First-principles data

Formula; Space group; System; Theory; Remark; Result
Al(N(CH₃)₂)3* decomposition to Al(N(CH₃)₂)2* and N(CH₃)₂* on the Al/Sc-terminated (111) surface of Al₃Sc; -; -; harmonic transition-state theory on RPBE//rev-vdW-DF2; -; "decadic logarithm of the forward rate coefficient in s⁻¹ at 200 °C 7.0; decadic logarithm of the forward rate coefficient in s⁻¹ at 300 °C 8.0; decadic logarithm of the forward rate coefficient in s⁻¹ at 400 °C 8.7; lg(k_rev/s⁻¹) at 300 °C, site-normalised, unit coverages 5.4; base-10 logarithm of the reactive sticking coefficient at 300 °C -8.3"
hexagonal La2O3; P-3m1; vacancy of O, on the O site with 6 La neighbours at a mean 2.73 Å, net spin 0 μB at charge 0 and 1 μB at charge -1; DD-r²SCAN; "one charge is never the lowest (negative U); the host itself traps this carrier about as well"; "(0/1−) thermodynamic transition level above the valence band edge 5.57 eV; (0/1−) thermodynamic transition level below the conduction band edge 0.46 eV"
hydrogenated amorphous silicon carbonitride (a-SiCN:H, 39 at.% H, Si₃₆N₂₂C₂₈H₅₄ cell); -; one Cl2 molecule, deepest energy well in a single cell, centered 2.22 Å from the closest atom of the undisturbed matrix, with a closest contact of 2.43 Å between Cl and H; PBE0-D3(BJ) on r²SCAN+rVV10 geometries; "not checked against measurements; the glass is a bond-switching model; for the intact gas, which may also react with the glass"; ΔE_sol (free gas → dissolved state, negative if exothermic) 0.26 eV
Ir; Fm-3m; randomly placed interstitial O atoms, 12.0 per 100 lattice sites, atoms at rest, averaged over directions; LDA + Kubo-Greenwood on PBEsol geometries; not checked against measurements; "electrical resistivity in the T → 0 limit 59.1 uOhm cm; ratio of residual resistivity ρ0 to defect content 4.9 μΩ cm per % of sites"
α-AlF₃(01-12) at the pentacoordinated surface site; -; ligand transfer F* + BCl3 → Cl* + BFCl2, which hands Cl to a top Al atom (originally bonded to 5 F), 1.92 nm² slab cell; HSE06-D3(BJ)//r²SCAN+rVV10; not checked against measurements; "pre-reaction adsorption energy, negative for a bound state -0.98 eV; ΔE_rxn (separated reactants → adsorbed products, before desorption) -0.47 eV"
TaInSe₂; P-6m2; r2SCAN-relaxed structure; r²SCAN + spin-orbit coupling; the lattice has imaginary phonons at 295 K in one or more functionals; "a-axis ρ₀λ figure of merit in the constant-mean-free-path approximation 19.0 ×10⁻¹⁶ Ω m²; (ρ₀λ)_c, constant mean free path 35.9 ×10⁻¹⁶ Ω m²; ρλ (constant λ, from direction-averaged σ) 22.6 ×10⁻¹⁶ Ω m²"
gaseous Mg(NMe2)2⁺; -; doublet, cation of: bis(dimethylamido)magnesium; ωB97X-D3(BJ); -; zero-point vibrational energy 4.409 eV
isolated slab with 5 metal-atom layers built from bulk P21/c HfO₂ in the (111) orientation; -; εxx = εyy = +1.5%, clean slab; one-shot HSE06 on r²SCAN+rVV10 orbitals and geometries; "not checked against measurements; the k-mesh can miss a band edge"; "E_vac − E_VBM averaged over both surfaces 7.84 eV; mean electron affinity of the two faces 2.10 eV; calculated E_gap (counting any surface states) 5.7 eV"
pristine Al(111); -; "surface Al atom (bonded to 9 Al, and to O of the adsorbate; 0.1 Å above the adsorbate-free surface's top heavy atom; one of 3 alike) beside adsorbed atomic O, surface coverage 0.91 nm⁻²"; RPBE ΔSCF on r²SCAN+rVV10 geometries; its lab check passed, but had no case like this; "Al 2p3/2 core-level binding energy (CLBE, Fermi-level reference, aligned to one measured peak) 73.13 eV; Al 2p3/2 chemical shift referenced to the substrate's own Al 2p3/2 line 0.48 eV"
amorphous SiC:H with a hydrogen content of 42 at.% (simulation cell Si₄₀C₄₄H₆₀); -; one H2O molecule, lowest-energy interstitial site of one cell, centre 2.12 Å from the nearest pristine host atom, shortest nonbonded contact H···H 1.82 Å, static configuration; r²SCAN+rVV10; the glass is a bond-switching model; "harmonic wavenumber ν̃ of the highest-frequency guest mode in a rigid glass matrix 3770 cm-1; 2nd highest harmonic eigenfrequency of the guest with the glass immobilised 3680 cm-1; 3rd highest harmonic frequency of the guest (host atoms fixed) 1590 cm-1; 4th highest guest harmonic frequency in the frozen-host approximation 450 cm-1; 5th highest guest harmonic frequency in the frozen-host approximation 350 cm-1; 6th highest guest harmonic frequency in the frozen-host approximation 240 cm-1"
Ir/Rh(110) (single adatom); -; -; r²SCAN+rVV10; "this method missed its lab check on metal adatoms; functionals disagree on its spin; the slab's magnetism may be an artefact"; adatom adsorption energy E_ads (gas-phase atom as zero, negative if bound) -6.373 eV
bare Ru(0001) versus α-cristobalite SiO2(101) with 4.9 NH2 per nm²; -; initial uptake of RuO4 with no inhibitor, 10 Pa precursor partial pressure; transition-state theory on optB88-vdW//r²SCAN+rVV10 (no better than guessing on published processes); "r2SCAN+rVV10 missed its lab check on sticking probabilities; first steps on ideal surfaces, not a film's selectivity; the limits are for a further step that takes 1 s or no time; the slab has a lower form; this approach missed its lab check on selectivity; uptake on Ru(0001) may be too high"; "lower limit of log10 of the uptake rate on Ru(0001) over that on aminated cristobalite (150 °C) 13.8; lower limit of log10 of the uptake rate on Ru(0001) over that on aminated cristobalite (250 °C) 11.8; lower limit of log10 of the uptake rate on Ru(0001) over that on aminated cristobalite (350 °C) 10.4; upper limit of log10 of the uptake rate on Ru(0001) over that on aminated cristobalite (150 °C) 21.8; upper limit of log10 of the uptake rate on Ru(0001) over that on aminated cristobalite (250 °C) 20.9; upper limit of log10 of the uptake rate on Ru(0001) over that on aminated cristobalite (350 °C) 20.3"
a Si vacancy near the interface of pseudomorphic Si0.75Ge0.25 on Si(001); -; 3.4 Å into the Si0.75Ge0.25 from interface 1, at a site bonded to 4 Si; HSE; "one site in one model; shallow levels aren't counted; a nearby site is lower; a lower state of another sort isn't counted"; "equilibrium trap charge state with the Fermi level at Ev of Si₀.₇₅Ge₀.₂₅ 0.00 e; stable charge q at the Si₀.₇₅Ge₀.₂₅ conduction-band edge Fermi level position -2 e"
SiI₄ adsorbate on non-crystalline SiO₂ with an areal density of 4.1 OH groups per nm²; -; adsorbed without dissociation, 0.69/nm²; r²SCAN+rVV10; "one small patch, and a learned potential made the glass; the surface is metastable, as it has a lower form"; "shortest H-bond distance r(H···I), surface O-H donor 2.63 Å; maximum adsorption-induced I–Si bond length change 0.027 Å"
polar orthorhombic (Pca21) Hf0.5Zr0.5O2 with In on 6.25% of the cation sites and Ta on 6.25% of the cation sites; -; stress-free, one quasi-random Hf14Zr14In2Ta2O64 cell, uniform polarization reversal with the polar and spacer layers swapping roles; GGA-PBEsol; "not checked against measurements; another path to the same state is lower"; ΔEsw (switching barrier) 81.0 meV per formula unit
free pair of neutral helium and beryllium atoms; -; lowest-lying state found, measured from the free-atom dissociation limit; scalar-relativistic ωB97M-V; not checked against measurements; "interaction energy at a separation of 1.2 Å 2.650 eV; interaction energy at a separation of 1.3 Å 2.142 eV; interaction energy at a separation of 1.4 Å 1.760 eV; interaction energy at a separation of 1.5 Å 1.452 eV; interaction energy at a separation of 1.6 Å 1.194 eV; interaction energy at a separation of 1.8 Å 0.789 eV"